We ran rSCAN on zinc-blende silicon carbide (ε_biax = +2% in the (111) plane) and found that its E_strain is 14.46 meV per atom and its mean biaxial stress (tension positive) is 11.44 GPa.
We ran rev-vdW-DF2 on ZrWS2 (Pmm2) (-2% [010] uniaxial strain) (remark: doubtful) and found that its E_strain is 5.019 meV per atom.